Calculated properties

Formula  Symmetry  experimental value  Method  Remark  Formation energy [eV/atom]
W2As2IBr  Pm  -  DFT-r2SCAN  doubtful: it includes the strain energy of another functional's geometry  0.12
zinc-blende CuCl  F-43m  formation enthalpy = -137.2 kJ/mol  SCAN  doubtful: it includes the strain energy of another functional's geometry  -0.53
ZrSnSe<sub>2</sub>S<sub>2</sub>  P2/m, no. 10  -  MACE-MPA-0 (machine-learned potential)  doubtful: it includes the strain energy of another functional's geometry  -0.85
NbOBrI  C2, no. 5  -  DFT-PBE  doubtful: it includes the strain energy of another functional's geometry  -1.53
Ta<sub>3</sub>Mo<sub>3</sub>Al<sub>2</sub>C<sub>4</sub>  P3m1, no. 156  -  DFT-PBEsol  -  -0.45
InSbSeTe<sub>2</sub>  R3m, no. 160  -  PET-OMAD-S+D3(BJ) (machine-learned potential)  -  -0.25
Ga<sub>2</sub>AsP  Cm, no. 8  -  PET-OMAD-S (machine-learned potential)  -  -0.35
PdPt2Au2Ag  Amm2  -  PET-OMat-S (machine-learned potential)  -  -0.02
MgCdSi<sub>2</sub>As<sub>4</sub>  I-4, no. 82  -  SevenNet-0 (machine-learned potential)  -  -0.23
tantalum tetratelluride (TaTe<sub>4</sub>)  P4/mcc, no. 124  -  DFT-PBE  -  -0.25
strontium zirconium oxide (SrZrO<sub>3</sub>)  P4/mbm, no. 127  SrZrO3 (Pnma): formation enthalpy = -1767.3 kJ/mol, or -3.6634 eV/atom (298 K)  MACE-MPA-0+D3(BJ) (machine-learned potential)  -  -3.47
MgHgTe<sub>2</sub>  R3m, no. 160  -  DFT (LDA)  doubtful: it includes the strain energy of another functional's geometry  -0.47